At the HSE06 (partly with r2SCAN force constants) + T-matrix and Boltzmann transport level, As_Al in corundum (aluminium oxide) (neutral, defect concentration 1 × 10²⁰ cm⁻³) (remark: the same calculation in r2SCAN missed its lab check) shows a phonon thermal conductivity normal to the c-axis at 300 K of 27.8 W m⁻¹ K⁻¹ and a κL ∥ c at 300 K of 28.4 W m⁻¹ K⁻¹.
At the PBEsol (partly with r2SCAN force constants) + T-matrix and Boltzmann transport level, Mg on Ga's site in β-Ga2O3 (C2/m) (octahedral Ga site, charge -1, no free-carrier scattering, 1e20 defects/cm³, axes b < c < a) (remark: the same calculation in r2SCAN missed its lab check on dopants that give free carriers; the defect's scattering is probably a little low) shows a lattice thermal conductivity along the a axis at 300 K of 12.3 W m⁻¹ K⁻¹, a κL along b at 300 K of 20.3 W m⁻¹ K⁻¹ and a κ_lat normal to the ab plane at 300 K of 16.1 W m⁻¹ K⁻¹.
According to HSE06 (partly with r2SCAN force constants) + T-matrix and Boltzmann transport, Sn on P's site in zinc-blende InP (F-43m) (charge -1, no free-carrier scattering, 1e20 defects/cm³) (remark: the same calculation in r2SCAN missed its lab check on dopants that give free carriers) has a κL (300 K, defect mass perturbation only) of 37.7 W m⁻¹ K⁻¹.
According to PBEsol (partly with r2SCAN force constants) + T-matrix and Boltzmann transport, B_i in β-carborundum (defect charge +3, concentration 1e20 cm⁻³, carrier-phonon scattering not included) (remark: the same calculation in r2SCAN missed its lab check on dopants that give free carriers; the defect's scattering is probably a little low; may not be converged in the phonon mesh) has a lattice thermal conductivity at 300 K with defect scattering from force-constant changes only (defect mass neglected) of 338 W m⁻¹ K⁻¹.
According to r2SCAN + T-matrix and Boltzmann transport, Al_i in cubic diamond (carbon) (+2 charge state with 1 unpaired e⁻, excluding scattering by free carriers) (remark: this method missed its lab check on dopants that give free carriers; leaves out scattering by the defect's spin or reorientation) has a lattice contribution to the thermal conductivity at 300 K with 1 × 10¹⁷ defects per cm³ of 2320 W m⁻¹ K⁻¹, a kL (300 K, defect conc. 1e18 cm⁻³) of 2150 W m⁻¹ K⁻¹, a lattice thermal conductivity (LTC) with 1 × 10^19 defects/cm^3 at T = 300 K of 1380 W m⁻¹ K⁻¹ and a phononic thermal conductivity at 300 K with 1 × 10²⁰ defects per cubic centimeter of 561 W m⁻¹ K⁻¹.
At the PBEsol (partly with r2SCAN force constants) + T-matrix and Boltzmann transport level, B_As in aluminium arsenide (defect charge -2, concentration 1e20 cm⁻³, carrier-phonon scattering not included) (remark: the same calculation in r2SCAN missed its lab check on dopants that give free carriers; the defect's scattering is probably a little low) shows a κL (300 K, defect IFC perturbation only) of 52.3 W m⁻¹ K⁻¹.
According to PBEsol (partly with r2SCAN force constants) + T-matrix and Boltzmann transport, N_Si in elemental silicon (neutral charge state, spin S = 1/2, off-site relaxation of nitrogen, concentration 1x10^20 cm^-3) (remark: the same calculation in r2SCAN missed its lab check; leaves out scattering by the defect's spin or reorientation; from a small supercell, whose images affect the defect strongly; sensitive to a small gap between the defect's levels) has a lattice contribution to thermal conductivity at 300 K including boundary scattering with Lb = 20 nm of 11.1 W m⁻¹ K⁻¹, a lattice contribution to thermal conductivity at 300 K including boundary scattering with Lb = 100 nm of 19.9 W m⁻¹ K⁻¹ and a lattice contribution to thermal conductivity at 300 K including boundary scattering with Lb = 1000 nm of 32.9 W m⁻¹ K⁻¹.
At the PBEsol (partly with r2SCAN force constants) + T-matrix and Boltzmann transport level, Li_Mg in magnesia (charge state -1, free-carrier scattering neglected) (remark: the same calculation in r2SCAN missed its lab check on dopants that give free carriers; the defect's scattering is probably a little low) shows a lattice contribution to the thermal conductivity at 300 K with 1 × 10¹⁷ defects per cm³ of 54.2 W m⁻¹ K⁻¹, a kL (300 K, defect conc. 1e18 cm⁻³) of 54.2 W m⁻¹ K⁻¹, a lattice thermal conductivity (LTC) with 1 × 10^19 defects/cm^3 at T = 300 K of 53.6 W m⁻¹ K⁻¹, a phononic thermal conductivity at 300 K with 1 × 10²⁰ defects per cubic centimeter of 49.2 W m⁻¹ K⁻¹ and a lattice part of the thermal conductivity at 300 K with 1 × 10²¹ defects per cm³ of 33.4 W m⁻¹ K⁻¹.
At the PBEsol (partly with r2SCAN force constants) + T-matrix and Boltzmann transport level, Ni_i in aluminium antimonide (neutral, defect concentration 1 × 10²⁰ cm⁻³) (remark: the same calculation in r2SCAN missed its lab check) shows a lattice thermal conductivity at 300 K with defect scattering from force-constant changes only (defect mass neglected) of 26.7 W m⁻¹ K⁻¹.
At the HSE06 (partly with r2SCAN force constants) + T-matrix and Boltzmann transport level, As_Zn in IGZO (No. 160) (modeled as ordered, net charge +3 per defect, ignoring phonon scattering by free carriers, mean over all directions) (remark: the same calculation in r2SCAN missed its lab check on dopants that give free carriers; the defect's scattering is probably a little low; the real, disordered material conducts heat much less well) shows a lattice contribution to the thermal conductivity at 300 K with 1 × 10¹⁷ defects per cm³ of 25.4 W m⁻¹ K⁻¹, a kL (300 K, defect conc. 1e18 cm⁻³) of 25.2 W m⁻¹ K⁻¹, a lattice thermal conductivity (LTC) with 1 × 10^19 defects/cm^3 at T = 300 K of 23.5 W m⁻¹ K⁻¹, a phononic thermal conductivity at 300 K with 1 × 10²⁰ defects per cubic centimeter of 17.2 W m⁻¹ K⁻¹ and a lattice part of the thermal conductivity at 300 K with 1 × 10²¹ defects per cm³ of 8.99 W m⁻¹ K⁻¹.
At the r2SCAN + T-matrix and Boltzmann transport level, interstitial Li in zinc-blende InAs (F-43m) (charge +1, no free-carrier scattering, 1e20 defects/cm³) (remark: this method missed its lab check on dopants that give free carriers; the defect's scattering is probably a little low; the host's gap nearly or wholly closes in this functional) shows a lattice contribution to thermal conductivity at 300 K including boundary scattering with Lb = 20 nm of 2.91 W m⁻¹ K⁻¹, a lattice contribution to thermal conductivity at 300 K including boundary scattering with Lb = 100 nm of 6.30 W m⁻¹ K⁻¹ and a lattice contribution to thermal conductivity at 300 K including boundary scattering with Lb = 1000 nm of 13.0 W m⁻¹ K⁻¹.
At the r2SCAN + T-matrix and Boltzmann transport level, O on N's site in wurtzite AlN (P63mc) (charge -1, O relaxed off the site, no free-carrier scattering, 1e20 defects/cm³, averaged over directions) (remark: this method missed its lab check on dopants that give free carriers; the defect's scattering is probably a little low) shows a lattice contribution to thermal conductivity at 300 K including boundary scattering with Lb = 20 nm of 28.1 W m⁻¹ K⁻¹, a lattice contribution to thermal conductivity at 300 K including boundary scattering with Lb = 100 nm of 57.1 W m⁻¹ K⁻¹ and a lattice contribution to thermal conductivity at 300 K including boundary scattering with Lb = 1000 nm of 86.3 W m⁻¹ K⁻¹.